First-principles data

| Compound | Space group | System | Theory | Remark | Result |
|---|---|---|---|---|---|
| Pb5GeSe6 | C2/m | - | MACE-MPA-0 (machine-learned potential) | - | softest optical mode frequency at q = 0 (negative if unstable) -64.47 1/cm |
| Pd₂In₃ | No. 164 | +1.2% uniaxial strain along [0001] | LDA | - | DOS within ~0.2 eV of E_F 0.306 states/eV per atom |
| Y₅ScN₆ | No. 12 | - | GGA-PBEsol | - | bulk modulus B 176 GPa |
| Cd₃Zn₂STe₄ | No. 8 | - | r²SCAN | - | heat of formation -0.61 eV per atom |
| PbSi3CGe3 | Pmm2 | +2.4% biaxial strain in the (100) plane | vdW-DF3-opt2 | - | DOS within ~0.2 eV of E_F 0.039 states/eV per atom; elastic strain energy 12.09 meV atom⁻¹; average in-plane stress (σ_xx + σ_yy)/2 (tensile > 0) 3.782 GPa |
| W₃VC₄ | No. 25 | - | BEEF-vdW | - | mean atomic volume 10.3 Å3/atom |
| Ti3Mo5 | C2 | - | GGA-PBEsol | - | DOS within ~0.2 eV of E_F 0.905 states/eV per atom; shear modulus (VRH average) 69.91 GPa; Hill Young's modulus E_H 188.6 GPa; Poisson's ratio (Voigt–Reuss–Hill average) 0.349; aggregate compressional wave velocity V_P 5.977 km s⁻¹; transverse acoustic velocity v_T in polycrystalline form 2.879 km s⁻¹ |
| RbSnH2 | C2 | - | N12-SX | doubtful | hole effective mass (harmonic mean over directions) 1.416 m_0 |
| Y₃InN | No. 221 | - | r2SCAN+SOC | - | DOS within ~0.2 eV of E_F 0.396 states/eV per atom |
| RbAlGeBr₆ | No. 149 | - | MS0 | - | calculated electronic band gap 3.76 eV |
| SnHfO₃ | No. 160 | - | r2SCAN+rVV10 | - | m_e* 0.39 m_0 |
| LaLuFe2O6 | R32 | - | PBEsol+SOC | doubtful: it includes the strain energy of another functional's geometry | enthalpy of mixing ΔH_mix from the R-3c end members LaFeO₃ and LuFeO₃ 13.47 meV atom⁻¹ |
| Ca₂VN₃ | No. 15 | - | PET-OMat-S+D3(BJ) (machine-learned potential) | - | heat of formation -1.17 eV per atom |
| Zn₃Sc₂Os | No. 123 | - | HSE06 | doubtful | DOS within ~0.2 eV of E_F 0.279 states/eV per atom |
| AgBiO₂ | No. 11 | - | HSE06 | - | calculated min. direct gap 2.976 eV |
| GaSc₃Se₃Te₃ | No. 6 | - | r2SCAN+rVV10 | - | mean atomic volume 27.8 Å3/atom |